compound; symmetry; system; theory; remark; result
triclinic In₄NP₂As; P1; Pb_In (site 3 of 4), substitution level 1/16; mBEEF; doubtful: the moment doesn't fit the electron count, so bands are partly filled on this k-mesh; "total spin magnetic moment of the cell 0.851 μB; largest atomic spin magnetic moment 0.161 μB"
tetragonal Ba₄SrAu₂O₈; I4/mmm; La_Ba, substitution level 1/12; optPBE-vdW; doubtful; "total spin magnetic moment of the cell 0.487 μB; largest atomic spin magnetic moment 0.089 μB"
K2Te5; C2/m; Sb substituting for Te (4-fold site), 1 in 20; MS0; doubtful: the moment doesn't fit the electron count, so bands are partly filled on this k-mesh; "total spin magnetic moment of the cell 0.750 μB; largest atomic spin magnetic moment 0.064 μB"
yttrium(III) bromide; -; neutral V_Br in a sheet, cell size N_atoms = 32; DFT-r2SCAN; -; total spin magnetic moment of the cell 1 μB
orthorhombic Ba₄Ru₃O₁₀; Cmce; Cl_O (site 1 of 4), substitution level 1/20; DFT-HSE06; -; "total spin magnetic moment of the cell 7 μB; largest atomic spin magnetic moment 1.274 μB"
tetragonal tribarium silicate; I4/mcm; Pt_Si, substitution level 1/4; DFT-PBEsol; -; "total spin magnetic moment of the cell 2 μB; largest atomic spin magnetic moment 0.621 μB"
Hf4ZrS9Se; P3m1; neutral Hf interstitial, 60-atom cell; r²SCAN+D3(BJ); doubtful: the moment doesn't fit the electron count, so bands are partly filled on this k-mesh; "total spin magnetic moment of the cell 0.503 μB; largest atomic spin magnetic moment 0.040 μB"
tetragonal iron(III) vanadate; I4̄m2; Sn_V, substitution level 1/4; EV93; doubtful; "total spin magnetic moment of the cell 0.086 μB; largest atomic spin magnetic moment 3.640 μB"
triclinic KAuBr₆; P1̄; neutral V_K, cell size N_atoms = 32; DFT (LDA); doubtful; "total spin magnetic moment of the cell 0.107 μB; largest atomic spin magnetic moment 0.007 μB"
orthorhombic Ga₂Al₅N₇; Imm2; O_N (site 2 of 4), 7.14% O doping; mBJ; -; "total spin magnetic moment of the cell 1 μB; largest atomic spin magnetic moment 0.038 μB"
Zr2Ti3CrN6; C2/m; neutral Ti vacancy (site 1 of 2), 24-atom cell; DFT-HSE06; -; "total spin magnetic moment of the cell 4.764 μB; largest atomic spin magnetic moment 2.642 μB"
CsCuS; Cmcm; P substituting for S, 1 in 12; r²SCAN+rVV10; -; "total spin magnetic moment of the cell 1 μB; largest atomic spin magnetic moment 0.283 μB"
monoclinic AgFeZr₂F₁₁; C2/m; Lu_Zr, substitution level 1/4; r²SCAN+rVV10; -; "total spin magnetic moment of the cell 9 μB; largest atomic spin magnetic moment 3.952 μB"
half-Heusler NbIrGe; F4̄3m; neutral Ir_Ge, cell size N_atoms = 48; DFT-PBEsol; doubtful; "total spin magnetic moment of the cell 0.496 μB; largest atomic spin magnetic moment 0.119 μB"
rhombohedral Ca₃Gd₄O₉; R3; Lu_Ca (site 2 of 3), substitution level 1/6; DFT-PBEsol; -; "total spin magnetic moment of the cell 55.09 μB; largest atomic spin magnetic moment 6.819 μB"
monoclinic SnGeSi₂O₈; P2; neutral V_Si (site 1 of 2), cell size N_atoms = 24; PBEsol+D3; -; "total spin magnetic moment of the cell 4 μB; largest atomic spin magnetic moment 0.627 μB"